monoclinic F₂NbO₂Tl [Cc]
functional: r2SCAN+rVV10
magnetic moment: 0.00 μ_B/atom

rhombohedral Mo₇N₆ [R3̄m]
functional: r2SCAN meta-GGA
magnetic moment: 0.00 μ_B/atom

rhombohedral Ga₃MnNi₄ [R3̄m]
functional: r2SCAN meta-GGA
magnetic moment: 0.57 μ_B/atom

ZnMnO3 [R-3]
functional: r2SCAN+U
magnetic moment: 0.60 μ_B/atom